At the r2SCAN+rVV10 level, BuNH2 adsorbed on hydroxylated monoclinic HfO2(-111), with 2.3 terminal OH and 2.3 bridging OH per nm² (non-dissociative adsorption, θ = 0.76 nm⁻²) shows a shortest N-Hf bond length between adsorbate and surface of 2.37 angstrom, a minimum H-bond length, adsorbate N-H···O (H···acceptor distance) of 1.94 angstrom, a maximum change in C–N bond length upon adsorption of 0.022 angstrom and a maximum change in N–H bond length upon adsorption of 0.014 angstrom.
According to rev-vdW-DF2, N(CH3)2 adsorbed on Si-terminated HfSi(210) (axes b < c < a) has a minimum adsorbate–surface N–Hf distance of 2.06 angstrom, a r_max(C–H), adsorbate-internal bonds of 1.11 angstrom and a r_max(C–N), adsorbate-internal bonds of 1.46 angstrom.